Simulation summary

* Ga13C2 (No. 166), neutral hydrogen in an interstitial position (H_i), 30-atom cell, Ga-rich growth conditions: PBE+D3 (remark: doubtful: it includes the strain energy of another functional's geometry) ΔE_f 0.23 eV
* In5AlP6 (No. 156), neutral phosphorus vacancy (V_P) (site 3 of 6), 36-atom simulation cell, with respect to the elemental phases: PBE (remark: doubtful) ΔE_f 3.44 eV
* In2ScGaO6 (No. 146), neutral native gallium interstitial (Ga_i), 40-atom simulation cell, with respect to the elemental phases: MACE-MPA-0 (machine-learned potential) ΔE_f 3.08 eV
* Al4P3As (Amm2), neutral Al-on-As antisite, 32-atom cell, from the pure elements: PBE ΔE_f 3.81 eV
* AuSn4 (C2/c), neutral H interstitial, 30-atom cell, from the pure elements: PBEsol ΔE_f 0.63 eV
* NiCuZn2 (No. 47), neutral copper-on-nickel antisite (Cu_Ni), 32-atom simulation cell, with respect to the elemental phases: PBEsol ΔE_f 0.35 eV
* Na2Si2Se5 (No. 63), neutral hydrogen in an interstitial position (H_i), 36-atom simulation cell, with respect to the elemental phases: PBEsol ΔE_f 2.02 eV
* Ba2ZrHfO6 (No. 123), neutral oxygen vacancy (V_O) (next to 1 Hf and 1 Zr), 30-atom simulation cell, with respect to the elemental phases: MACE-MPA-0 (machine-learned potential) ΔE_f 6.32 eV
* ZrMoSe2Te2 (No. 6), neutral selenium vacancy (V_Se) (site 2 of 2), 24-atom simulation cell, with respect to the elemental phases: r2SCAN+rVV10 ΔE_f 2.79 eV
* Al2NP (No. 160), neutral lithium in an interstitial position (Li_i), biaxially strained by +0.75% in the (0001) plane (ordered-cell indices), supercell of 28 atoms, chemical potentials of the pure elements: PBEsol+D3(BJ) (remark: doubtful: it includes the strain energy of another functional's geometry) ΔE_f -0.49 eV
* GeSi13 (Cm), neutral Ge-on-Si antisite (site 1 of 13), 42-atom cell, Si-rich: PBE (remark: doubtful: it includes the strain energy of another functional's geometry) ΔE_f -0.07 eV
* CuInGeS4 (No. 82), neutral sulfur-on-germanium antisite (S_Ge), 35-atom simulation cell, with respect to the elemental phases: SevenNet-l3i5+D3(BJ) (machine-learned potential) ΔE_f 2.96 eV